Calculated properties

According to MS-PBEl, Nb₁₀Ti(001) surface (C2/m, #12) (18.5 Å thick) has an electron work function of 3.59 eV.

At the LDA level, Ca₂IN₂(010) surface (C2/c, #15) (4.1 Å thick) shows an electron work function of 2.43 eV.

At the r²SCAN level, Re₃Ru(100) surface (Imm2, #44) (4.1 Å thick) shows an electron work function of 4.48 eV.

According to PBEsol, a slab model of the (110) surface of GdPtSi (~7 Å thick, outermost Pt replaced by Pd) has an electron work function of 3.82 eV.

According to PBEsol, CaZn₅Zr₄(101) surface (P4/mmm, #123) (9.9 Å thick) has an electron work function of 3.76 eV.

According to rev-vdW-DF2, a two-dimensional structure of NbS₅Se₅W₄ (Cm, #8) (1-layer) (remark: doubtful) has an electron work function of 5.65 eV.

According to r²SCAN, C₃N₂Ti₈(110) surface (C2/m, #12) (15.4 Å thick) has an electron work function of 3.25 eV.

At the PBEsol level, the (10-11) surface of TiCo6Si6 (P6/mmm) (10.9 Å film) shows an electron work function of 5.07 eV.

At the BEEF-vdW level, Ga₃Mg(111) surface (Pm3̄m, #221) (11.9 Å thick) (remark: doubtful) shows an electron work function of 4.03 eV.

At the r2SCAN+rVV10 level, CoGeNiZn(110) surface (F4̄3m, #216) (6.0 Å thick) shows an electron work function of 4.90 eV.

According to HSE06, Co₄P₂Zr(001) surface (P4₂/mnm, #136) (7.0 Å thick) (remark: doubtful) has an electron work function of 4.38 eV.

According to HSE06, Ge₂Pd₃Pt(001) surface (C2/c, #15) (3.8 Å thick) has an electron work function of 4.71 eV.

At the HISS level, Au₆MgZn₅(001) surface (Immm, #71) (13.1 Å thick) shows an electron work function of 4.86 eV.

At the HSE06 level, GeIrLaN(100) surface (P4/nmm, #129) (6.0 Å thick) shows an electron work function of 3.43 eV.

At the PBEsol level, GaPd₂SnSr(100) surface (P4/nmm, #129) (6.9 Å thick) shows an electron work function of 3.69 eV.

At the r²SCAN level, the (001) surface of NdP (Fm-3m) (8.7 Å film) shows an electron work function of 3.81 eV.

According to PBEsol, HfSi₂TaW₂(110) surface (Fmm2, #42) (8.7 Å thick) has an electron work function of 4.17 eV.

At the PBEsol level, Si₃Yb₅(101̄1) surface (P6₃/mcm, #193) (4.8 Å thick) shows an electron work function of 2.91 eV.

According to r²SCAN, the (010) surface of Ti2Ni2GeSi (Pmc21) (7.0 Å film) has an electron work function of 4.00 eV.

At the r²SCAN level, a slab model of the (010) surface of copper germanium telluride (Cu₂GeTe₃) (~13 Å thick, outermost Te replaced by S) shows an electron work function of 4.84 eV.

At the PBEsol level, In₂Te(010) surface (Cmcm, #63) (6.5 Å thick) shows an electron work function of 4.46 eV.

At the BEEF-vdW level, CaPZn(110) surface (C2/m, #12) (11.2 Å thick) shows an electron work function of 3.97 eV.

At the AM05 level, Al₂Ru(001) surface (I4/mmm, #139) (12.6 Å thick) shows an electron work function of 2.74 eV.

At the PBEsol level, Ag₂RhZn₅(100) surface (I4/mmm, #139) (9.8 Å thick) shows an electron work function of 4.49 eV.

According to HSEsol, the (0001) surface plane of palladium (Pd) (R3̄m, #166) (13.6 Å thick) has an electron work function of 5.54 eV. Measurements on Pd (fcc, Fm-3m) find a work function of 4.97 eV (photoelectric).

At the r²SCAN level, a (001) film of NiCu (about 12 Å thick, with Ru for the outermost Cu) shows an electron work function of 4.89 eV.

According to HSEsol+SOC, the (10-10) surface of Ta2RuAl3 (P63/mmc) (13.3 Å film) has an electron work function of 4.19 eV.

According to vdW-DF-cx, FeHf₂PtSb₂(110) surface (I4̄2d, #122) (6.6 Å thick) has an electron work function of 3.95 eV.

According to HSEsol, a slab model of the (100) surface of AlCu₈ (approx. thickness: 8 Å, orientation: {110} (parent cubic basis), substitution: Co for outermost Cu) (remark: doubtful) has an electron work function of 4.16 eV.

At the rev-vdW-DF2 level, CNNbTa(112̄0) surface (P3m1, #156) (4.5 Å thick) shows an electron work function of 4.38 eV.

According to TM, GePdTi(112̄0) surface (P6₃mc, #186) (6.3 Å thick) has an electron work function of 4.73 eV.

At the mTASK level, FeLaP₂Ru(100) surface (I4̄m2, #119) (9.8 Å thick) shows an electron work function of 3.67 eV.